Computed values

When orthorhombic SnSe (Pnma) is calculated with PBE0, the elastic stiffness c33 is 30.3 GPa, the elastic stiffness c44 is 31.1 GPa and the elastic stiffness c66 is 17.6 GPa.
We ran optB88-vdW on GdN (Fm-3m) and found that its magnetization M is 3.50 μB/atom. As measured, it has a saturation moment per atom of 3.5 μB.